Computed values

Formula  Space group  System  Theory  Result  observed
ordered Cd$_{0.75}$Zn$_{0.25}$Se  P-43m, cubic  temperature: 300, grain: 1  r2SCAN  c-axis κ$_{lat}$ at 300 K from first-principles Boltzmann transport (r²SCAN) 5.77 W m-1 K-1  -
SiTe$_4$Zn$_2$  I-4, tetragonal  temperature: 300  r²SCAN+rVV10  c-axis κ$_{lat}$ at 300 K from first-principles Boltzmann transport (r²SCAN) 4.06 W m-1 K-1  -
Cu$_4$Te$_4$Ti  P-43m, cubic  temperature: 300  r²SCAN+rVV10  c-axis κ$_{lat}$ at 300 K from first-principles Boltzmann transport (r²SCAN) 5.24 W m-1 K-1  -
Al$_2$O$_6$W  P4$_2$/mnm, tetragonal  temperature: 300  r2SCAN  c-axis κ$_{lat}$ at 300 K from first-principles Boltzmann transport (r²SCAN) 12.35 W m-1 K-1  -
Al$_2$SiTe  Pna2$_1$, orthorhombic  temperature: 300  r²SCAN+rVV10  c-axis κ$_{lat}$ at 300 K from first-principles Boltzmann transport (r²SCAN) 11.16 W m-1 K-1; gain in phonon thermal conductivity at 300 K on removing isotope scattering (r2SCAN with a dispersion correction) 4.5 %  -
Zn5Te4Se  I-4  temperature: 300  r2SCAN  c-axis κ$_{lat}$ at 300 K from first-principles Boltzmann transport (r²SCAN) 11.22 W m-1 K-1  -
Cd$_2$CuGaTe$_4$  I-4, tetragonal  temperature: 300, grain: 20  r2SCAN  c-axis κ$_{lat}$ at 300 K from first-principles Boltzmann transport (r²SCAN) 4.53 W m-1 K-1  -
cubic gallium arsenide  -  temperature: 300  r2SCAN  c-axis κ$_{lat}$ at 300 K from first-principles Boltzmann transport (r²SCAN) 44.30 W m-1 K-1  thermal conductivity 0.46 W/(cm K) (high resistivity)
ordered Mg$_{0.75}$Cd$_{0.25}$Te  P-43m, cubic  temperature: 300  r²SCAN+rVV10  c-axis κ$_{lat}$ at 300 K from first-principles Boltzmann transport (r²SCAN) 6.66 W m-1 K-1  -
ordered Mg$_{0.75}$Cd$_{0.25}$S  Pmn2$_1$, orthorhombic  temperature: 300, grain: 20  r2SCAN  c-axis κ$_{lat}$ at 300 K from first-principles Boltzmann transport (r²SCAN) 9.31 W m-1 K-1  -
BaLaCuS3  Pnma  temperature: 300  r2SCAN  c-axis κ$_{lat}$ at 300 K from first-principles Boltzmann transport (r²SCAN) 1.70 W m-1 K-1  -
GeTe$_4$Zn$_2$  I-4, tetragonal  temperature: 300  r2SCAN  c-axis κ$_{lat}$ at 300 K from first-principles Boltzmann transport (r²SCAN) 3.75 W m-1 K-1  -
Ca$_3$Se$_4$Sn  R-3m, rhombohedral  temperature: 300  r2SCAN  c-axis κ$_{lat}$ at 300 K from first-principles Boltzmann transport (r²SCAN) 1.38 W m-1 K-1  -
ordered Mg$_{0.5}$Cd$_{0.5}$GeAs$_2$  I-4, tetragonal  temperature: 300  r2SCAN  c-axis κ$_{lat}$ at 300 K from first-principles Boltzmann transport (r²SCAN) 8.40 W m-1 K-1  -
ordered ZnSe$_{0.8}$S$_{0.2}$  I-4, tetragonal  temperature: 300  r2SCAN  c-axis κ$_{lat}$ at 300 K from first-principles Boltzmann transport (r²SCAN) 15.15 W m-1 K-1  -
BeS$_4$Zn$_3$  I-42m, tetragonal  temperature: 300  r²SCAN+rVV10  c-axis κ$_{lat}$ at 300 K from first-principles Boltzmann transport (r²SCAN) 19.73 W m-1 K-1  -